Calculated properties

Task: estimate the HSE result for the (v(Si) + Te(Si)) complex in Si-I (spin-1/2 center with charge +1, near-Cs symmetry).
Answer: net spin magnetization summed over all Si sites 0.99 electrons and net spin magnetization summed over all Te sites 0.01 electrons